According to DFT-r2SCAN, Sc2TiNi9 [P4/mmm, no. 123] has a g(EF) of 0.68 per eV per atom.